At the r2SCAN+rVV10 level, LaRuSb2 (P4/nmm) shows a reflectivity (450 nm) of 45 %, a reflectivity (550 nm) of 46 %, a reflectivity (633 nm) of 52 % and a reflectivity (650 nm) of 53 %.

According to DFT-r2SCAN, BaPt2SnSb (P2_1/m) has a reflectivity (450 nm) of 33 %, a reflectivity (550 nm) of 51 %, a reflectivity (633 nm) of 60 % and a reflectivity (650 nm) of 61 %.

According to DFT-r2SCAN, Ni3PtGa4 (R3) has a reflectivity (450 nm) of 49 %, a reflectivity (550 nm) of 55 %, a reflectivity (633 nm) of 55 % and a reflectivity (650 nm) of 54 %.

At the DFT-r2SCAN level, LaCuSi (P-6m2) shows a reflectivity (450 nm) of 43 %, a reflectivity (550 nm) of 42 %, a reflectivity (633 nm) of 44 % and a reflectivity (650 nm) of 44 %.

According to DFT-r2SCAN, Pt3Cu3Zn2 (Pmmm) has a reflectivity (450 nm) of 58 %, a reflectivity (550 nm) of 59 %, a reflectivity (633 nm) of 62 % and a reflectivity (650 nm) of 63 %.

According to DFT-r2SCAN, LaMg4Co (Pmma) has a reflectivity (450 nm) of 56 %, a reflectivity (550 nm) of 61 %, a reflectivity (633 nm) of 61 % and a reflectivity (650 nm) of 61 %.

According to DFT-r2SCAN, Sc4CCl5 (C2/m) has a reflectivity (450 nm) of 17 %, a reflectivity (550 nm) of 36 %, a reflectivity (633 nm) of 28 % and a reflectivity (650 nm) of 26 %.

According to DFT-r2SCAN, NbMnCo (Imma) has a reflectivity (450 nm) of 59 %, a reflectivity (550 nm) of 61 %, a reflectivity (633 nm) of 60 % and a reflectivity (650 nm) of 60 %.

According to DFT-r2SCAN, ScRu2IrC (P4/mmm) has a reflectivity (450 nm) of 56 %, a reflectivity (550 nm) of 52 %, a reflectivity (633 nm) of 49 % and a reflectivity (650 nm) of 48 %.

According to DFT-r2SCAN, Zr2TiAs2 (P4/mbm) has a reflectivity (450 nm) of 46 %, a reflectivity (550 nm) of 45 %, a reflectivity (633 nm) of 46 % and a reflectivity (650 nm) of 46 %.

At the r2SCAN+rVV10 level, LaO (P6_3/m) shows a reflectivity (450 nm) of 25 %, a reflectivity (550 nm) of 44 %, a reflectivity (633 nm) of 49 % and a reflectivity (650 nm) of 49 %.

At the DFT-r2SCAN level, NbCo (Pnma) shows a reflectivity (450 nm) of 59 %, a reflectivity (550 nm) of 59 %, a reflectivity (633 nm) of 62 % and a reflectivity (650 nm) of 61 %.

According to DFT-r2SCAN, ScPtGa4 (Cmcm) has a reflectivity (450 nm) of 61 %, a reflectivity (550 nm) of 60 %, a reflectivity (633 nm) of 61 % and a reflectivity (650 nm) of 60 %.

According to DFT-r2SCAN, Cs2AgPbF6 (Fm-3m) has a reflectivity (450 nm) of 2 %, a reflectivity (550 nm) of 0.0 %, a reflectivity (633 nm) of 3 % and a reflectivity (650 nm) of 7 %.

According to DFT-r2SCAN, Bi6VO12 (R-3) has a reflectivity (450 nm) of 16 %, a reflectivity (550 nm) of 34 %, a reflectivity (633 nm) of 32 % and a reflectivity (650 nm) of 30 %.

At the DFT-r2SCAN level, Sr3Re2O9 (R-3m) shows a reflectivity (450 nm) of 14 %, a reflectivity (550 nm) of 7 %, a reflectivity (633 nm) of 1 % and a reflectivity (650 nm) of 0.0 %.

At the DFT-r2SCAN level, La2Co3 (Cmce) shows a reflectivity (450 nm) of 57 %, a reflectivity (550 nm) of 57 %, a reflectivity (633 nm) of 58 % and a reflectivity (650 nm) of 58 %.

At the DFT-r2SCAN level, Pd8CuIn2 (C2/m) shows a reflectivity (450 nm) of 55 %, a reflectivity (550 nm) of 59 %, a reflectivity (633 nm) of 62 % and a reflectivity (650 nm) of 62 %.

According to DFT-r2SCAN, Os4Al13 (C2/m) has a reflectivity (450 nm) of 39 %, a reflectivity (550 nm) of 38 %, a reflectivity (633 nm) of 35 % and a reflectivity (650 nm) of 35 %.

At the DFT-r2SCAN level, TiFe4Pd (F-43m) shows a reflectivity (450 nm) of 52 %, a reflectivity (550 nm) of 61 %, a reflectivity (633 nm) of 62 % and a reflectivity (650 nm) of 63 %.

According to DFT-r2SCAN, Zr2Pt2Cu2InAl (P-4m2) has a reflectivity (450 nm) of 45 %, a reflectivity (550 nm) of 43 %, a reflectivity (633 nm) of 48 % and a reflectivity (650 nm) of 50 %.

At the DFT-r2SCAN level, Sc2TiZn (P4/mmm) shows a reflectivity (450 nm) of 44 %, a reflectivity (550 nm) of 49 %, a reflectivity (633 nm) of 51 % and a reflectivity (650 nm) of 51 %.

At the r2SCAN+rVV10 level, Sr3Mg2Bi4 (C2/m) shows a reflectivity (450 nm) of 45 %, a reflectivity (550 nm) of 40 %, a reflectivity (633 nm) of 36 % and a reflectivity (650 nm) of 36 %.

According to DFT-r2SCAN, Sr2TaNbO6 (Fm-3m) has a reflectivity (450 nm) of 8 %, a reflectivity (550 nm) of 9 %, a reflectivity (633 nm) of 59 % and a reflectivity (650 nm) of 65 %.

At the DFT-r2SCAN level, La2SbO2 (I4/mmm) shows a reflectivity (450 nm) of 18 %, a reflectivity (550 nm) of 9 %, a reflectivity (633 nm) of 37 % and a reflectivity (650 nm) of 46 %.

According to DFT-r2SCAN, Ga2Al (Cmmm) has a reflectivity (450 nm) of 94 %, a reflectivity (550 nm) of 94 %, a reflectivity (633 nm) of 94 % and a reflectivity (650 nm) of 94 %.

According to DFT-r2SCAN, MnRu (Pm-3m) has a reflectivity (450 nm) of 58 %, a reflectivity (550 nm) of 53 %, a reflectivity (633 nm) of 56 % and a reflectivity (650 nm) of 55 %.

At the DFT-r2SCAN level, PdGa8 (I4/mmm) shows a reflectivity (450 nm) of 86 %, a reflectivity (550 nm) of 87 %, a reflectivity (633 nm) of 87 % and a reflectivity (650 nm) of 87 %.

According to DFT-r2SCAN, MgPtGe (Pnma) has a reflectivity (450 nm) of 51 %, a reflectivity (550 nm) of 50 %, a reflectivity (633 nm) of 59 % and a reflectivity (650 nm) of 61 %.

According to DFT-r2SCAN, Y2Rh2Pd (P4/mbm) has a reflectivity (450 nm) of 58 %, a reflectivity (550 nm) of 57 %, a reflectivity (633 nm) of 59 % and a reflectivity (650 nm) of 59 %.

According to DFT-r2SCAN, CaLu2 (Fd-3m) has a reflectivity (450 nm) of 64 %, a reflectivity (550 nm) of 54 %, a reflectivity (633 nm) of 60 % and a reflectivity (650 nm) of 60 %.

According to DFT-r2SCAN, TaMoRhPt (Pmmm) has a reflectivity (450 nm) of 60 %, a reflectivity (550 nm) of 62 %, a reflectivity (633 nm) of 58 % and a reflectivity (650 nm) of 58 %.